First-principles data

* aqueous-phase [WF3(OH)(H2O)2], octahedral, spin multiplicity 3: B3LYP-D4/C-PCM with no outer waters minimum W–F bond length 1.950 Å, maximum W–F bond length 1.997 Å, W–O(hydroxide) bond distance 1.915 Å, minimum W–O(H2O) bond distance 2.190 Å, maximum W–O distance to coordinated water 2.262 Å